Calculated properties

[harmonic transition-state theory on RPBE//rev-vdW-DF2] CHCHCHC(ads) → CCHCHC(ads) + H(ads) on the Pt(111) surface: log10 of the rate constant of the forward reaction in s⁻¹ at 200 °C = 5.8, log10 of the rate constant of the forward reaction in s⁻¹ at 300 °C = 7.1, log10 of the rate constant of the forward reaction in s⁻¹ at 400 °C = 7.9, log10 of the site-normalized backward rate constant in s⁻¹ at unit coverages, 300 °C = 7.0
[harmonic transition-state theory on r²SCAN+rVV10//rev-vdW-DF2] reaction Hf(Cp)* + H* → Hf* + CpH* on Hf/N-terminated HfN(100) (remark: the same calculation in rev-vdW-DF2 missed its lab check on barriers; a lower minimum lies just before the saddle; only an estimate, as no saddle converged): log10 of the forward reaction rate per site in s⁻¹ at unit coverages and 200 °C = -14.6, log10 of the forward reaction rate per site in s⁻¹ at unit coverages and 300 °C = -9.9, log10 of the forward reaction rate per site in s⁻¹ at unit coverages and 400 °C = -6.5
[harmonic transition-state theory on RPBE//rev-vdW-DF2] reaction Ir(C2H4)2(acac)* → Ir(C2H4)2* + acac* on Ir(211) precovered with 7.7 NH per nm², 1.82 nm² cell, acac: acetylacetonate (remark: the barrier may be far too high, as the path may not begin at the reactant's lowest pose; DFT didn't follow the whole path; may be too fast, as any rise to the separated fragments isn't counted; the reactant is unbound in this method, so this means little): log10 of the rate constant of the forward reaction in s⁻¹ at 200 °C = -13.2, log10 of the rate constant of the forward reaction in s⁻¹ at 300 °C = -9.0, log10 of the rate constant of the forward reaction in s⁻¹ at 400 °C = -6.0
[harmonic transition-state theory on RPBE//rev-vdW-DF2] Co(CO)3(NO)* ⟶ Co(CO)3* + NO* on Co/Si-terminated CoSi(100) with an I areal density of 4.3 atoms per nm², 1.17 nm² of surface per periodic cell (remark: the surface itself rearranges; an adsorbed state may be short-lived; may be too fast, as any rise to the separated fragments isn't counted; the reactant is unbound in this method, so this means little): log10 of the rate constant of the forward reaction in s⁻¹ at 200 °C = 13.0, log10 of the rate constant of the forward reaction in s⁻¹ at 300 °C = 13.1, log10 of the rate constant of the forward reaction in s⁻¹ at 400 °C = 13.1
[harmonic transition-state theory on optB88-vdW//rev-vdW-DF2] reaction Al(Me-amd)* → Al* + Me-amd* on Al-terminated Ni2Al3(10-11), Me-amd: N,N'-dimethylacetamidinate (remark: the same calculation in rev-vdW-DF2 missed its lab check on barriers): log10 of the rate constant of the forward reaction in s⁻¹ at 200 °C = 6.7, log10 of the rate constant of the forward reaction in s⁻¹ at 300 °C = 7.9, log10 of the rate constant of the forward reaction in s⁻¹ at 400 °C = 8.7, log10 of the site-normalized backward rate constant in s⁻¹ at unit coverages, 300 °C = 2.8
[harmonic transition-state theory on r²SCAN+rVV10//rev-vdW-DF2] adsorbed CH2C(C)CH2 → adsorbed CH2C(C)CH + adsorbed H on η2-CuAl(001) with Al/Cu termination, lattice axes labelled so that b < c < a (remark: the same calculation in rev-vdW-DF2 missed its lab check on barriers): log10 of the rate constant of the forward reaction in s⁻¹ at 200 °C = -7.4, log10 of the rate constant of the forward reaction in s⁻¹ at 300 °C = -3.8, log10 of the rate constant of the forward reaction in s⁻¹ at 400 °C = -1.2, log10 of the site-normalized backward rate constant in s⁻¹ at unit coverages, 300 °C = 6.9
[harmonic transition-state theory on RPBE//rev-vdW-DF2] reaction Zr(N(CH3)2)3(Cp)* → Zr(N(CH3)2)2(Cp)* + N(CH3)2* on Si-terminated ZrSi2(021) (axes c < a < b) (remark: the reactant is unbound in this method, so this means little): log10 of the rate constant of the forward reaction in s⁻¹ at 200 °C = 6.8, log10 of the rate constant of the forward reaction in s⁻¹ at 300 °C = 7.8, log10 of the rate constant of the forward reaction in s⁻¹ at 400 °C = 8.4
[harmonic transition-state theory on optB88-vdW//rev-vdW-DF2] the reaction Cu(hfac)(vtms)* → Cu(vtms)* + hfac* on Al/Cu-terminated θ-CuAl2(101), hfac: hexafluoroacetylacetonate, vtms: vinyltrimethylsilane, SiC5H12 (remark: the same calculation in rev-vdW-DF2 missed its lab check on barriers): log10 of the rate constant of the forward reaction in s⁻¹ at 200 °C = 12.0, log10 of the rate constant of the forward reaction in s⁻¹ at 300 °C = 12.1, log10 of the rate constant of the forward reaction in s⁻¹ at 400 °C = 12.2, log10 of the reactive sticking coefficient at 300 °C = 0.0
[harmonic transition-state theory on RPBE//rev-vdW-DF2] the reaction Al(CH2CHCH2)I2* → Al(CH2CHCH2)I* + I* on Al-terminated NiAl(100): log10 of the rate constant of the forward reaction in s⁻¹ at 200 °C = 11.3, log10 of the rate constant of the forward reaction in s⁻¹ at 300 °C = 11.5, log10 of the rate constant of the forward reaction in s⁻¹ at 400 °C = 11.6, log10 of the site-normalized backward rate constant in s⁻¹ at unit coverages, 300 °C = 9.6, log10 of the reactive sticking coefficient at 300 °C = 0.0
[harmonic transition-state theory on rev-vdW-DF2] the reaction Co(CH3N(CH3)CH2CHN(CH3)CH3)Cl2* → CoCl2* + CH3N(CH3)CH2CHN(CH3)CH3* on Co/Si-terminated CoSi2(110) (remark: this method missed its lab check on barriers; the barrier may be too low, as DFT didn't follow the whole path): log10 of the rate constant of the forward reaction in s⁻¹ at 200 °C = 8.9, log10 of the rate constant of the forward reaction in s⁻¹ at 300 °C = 9.7, log10 of the rate constant of the forward reaction in s⁻¹ at 400 °C = 10.3, log10 of the site-normalized backward rate constant in s⁻¹ at unit coverages, 300 °C = 2.5
[harmonic transition-state theory on rev-vdW-DF2] reaction RhCp(CO)2* + O* → RhCp(CO)* + CO2* on Rh(100) (remark: this method missed its lab check on barriers; an adsorbate's ring lies on the surface, and has nearly left its metal; only an estimate, as no saddle converged): log10 of the forward reaction rate per site in s⁻¹ at unit coverages and 200 °C = -0.7, log10 of the forward reaction rate per site in s⁻¹ at unit coverages and 300 °C = 1.6, log10 of the forward reaction rate per site in s⁻¹ at unit coverages and 400 °C = 3.2
[harmonic transition-state theory on RPBE//rev-vdW-DF2] ALD surface step Ru(CH2CHCHCH2)(CO)3* + O* → Ru(CH2CHCHCH)(CO)3* + OH* on Ru(0001) with 10.1 nm⁻² of preadsorbed O, 1.59 nm² of surface per periodic cell (remark: a ligand is bound by another atom than usual; may be too fast, as any rise to the separated fragments isn't counted): log10 of the forward reaction rate per site in s⁻¹ at unit coverages and 200 °C = 10.9, log10 of the forward reaction rate per site in s⁻¹ at unit coverages and 300 °C = 11.8, log10 of the forward reaction rate per site in s⁻¹ at unit coverages and 400 °C = 12.5
[harmonic transition-state theory on r²SCAN+rVV10//rev-vdW-DF2] the reaction SiH3Br* → SiH3* + Br* on Mo/Si-terminated tetragonal MoSi2(110) (remark: the same calculation in rev-vdW-DF2 missed its lab check on barriers; it probably has a faster way to split): log10 of the rate constant of the forward reaction in s⁻¹ at 200 °C = 11.8, log10 of the rate constant of the forward reaction in s⁻¹ at 300 °C = 12.0, log10 of the rate constant of the forward reaction in s⁻¹ at 400 °C = 12.1, log10 of the site-normalized backward rate constant in s⁻¹ at unit coverages, 300 °C = 10.6, log10 of the reactive sticking coefficient at 300 °C = 0.0
[harmonic transition-state theory on RPBE//rev-vdW-DF2] the reaction CH2C(CH2)NCHCH* → CH2C(CH2)N* + C2H2* on Ni/Si-terminated NiSi(010) (axes b < a < c): log10 of the rate constant of the forward reaction in s⁻¹ at 200 °C = 4.1, log10 of the rate constant of the forward reaction in s⁻¹ at 300 °C = 5.5, log10 of the rate constant of the forward reaction in s⁻¹ at 400 °C = 6.6, log10 of the site-normalized backward rate constant in s⁻¹ at unit coverages, 300 °C = 3.0
[harmonic transition-state theory on RPBE//rev-vdW-DF2] N2H4* → NH2NH* + H* over Mo(110) carrying 1.1 PhMe/nm², 1.75 nm² of surface per periodic cell: log10 of the rate constant of the forward reaction in s⁻¹ at 200 °C = 8.1, log10 of the rate constant of the forward reaction in s⁻¹ at 300 °C = 8.9, log10 of the rate constant of the forward reaction in s⁻¹ at 400 °C = 9.5, log10 of the site-normalized backward rate constant in s⁻¹ at unit coverages, 300 °C = -2.5
[harmonic transition-state theory on r²SCAN+rVV10//rev-vdW-DF2] IrCl3* → IrCl2* + Cl* step on IrSi(011) with Si termination, axes b < a < c, and 12.7 H per nm² preadsorbed, 1.57 nm² of surface per periodic cell (remark: the same calculation in rev-vdW-DF2 missed its lab check on clean surfaces' barriers; it may split as it lands; the barrier may be too high, as the path starts above the reactants' lowest state; no saddle, and the path may rise further; may be too fast, as any rise to the separated fragments isn't counted): log10 of the rate constant of the forward reaction in s⁻¹ at 200 °C = 2.8, log10 of the rate constant of the forward reaction in s⁻¹ at 300 °C = 4.6, log10 of the rate constant of the forward reaction in s⁻¹ at 400 °C = 5.9